Computed values

Ti2Mo2CN [I-4m2, #119], (1 0 0) facet, film thickness 6.3 Å by r2SCAN+rVV10 => average DOS within approximately ±0.2 eV of the Fermi level 0.706 states/eV per atom
ZrCuSiAs [P4/nmm], (100) surface, 7.3 Å film by WC => average DOS within approximately ±0.2 eV of the Fermi level 0.473 states/eV per atom
PdNi4 [C2/m, #12] by r2SCAN => average DOS within approximately ±0.2 eV of the Fermi level 1.293 states/eV per atom, spin polarisation in the vicinity of the Fermi level -78.78 %, max. atomic spin moment ms 0.801 μB
face-centered cubic metallic lithium, (0 0 1) facet, film thickness 19.4 Å by PBEsol => average DOS within approximately ±0.2 eV of the Fermi level 0.495 states/eV per atom
MoRu [P-6m2], (11-20) surface, 6.8 Å film by PBE => average DOS within approximately ±0.2 eV of the Fermi level 1.142 states/eV per atom
IrNiSi2 [Pmm2, #25], (1 1 0) facet, film thickness 6.7 Å by PBEsol => average DOS within approximately ±0.2 eV of the Fermi level 0.408 states/eV per atom
Zr2Ta3 [R-3m, #166] by PBEsol => average DOS within approximately ±0.2 eV of the Fermi level 1.639 states/eV per atom
4H-niobium(IV) selenide [P-6m2, #187], two-dimensional crystal, layer number N = 1 by PBEsol => average DOS within approximately ±0.2 eV of the Fermi level 0.853 states/eV per atom
AlV [P-6m2, #187], (11-20) facet, film thickness 5.5 Å by PBEsol => average DOS within approximately ±0.2 eV of the Fermi level 1.119 states/eV per atom
Fe5Co [Cmmm, #65] by BLYP => average DOS within approximately ±0.2 eV of the Fermi level 0.691 states/eV per atom, spin polarisation in the vicinity of the Fermi level 19.36 %, max. atomic spin moment ms 2.529 μB
nickel monoaluminide (NiAl), (110) slab, thickness of about 12 Å, with substitution of the outermost Al by Si by WC => average DOS within approximately ±0.2 eV of the Fermi level 0.406 states/eV per atom
zirconium monotelluride (ZrTe) [P-6m2, #187], (11-20) facet, film thickness 15.2 Å by revPBE => average DOS within approximately ±0.2 eV of the Fermi level 0.486 states/eV per atom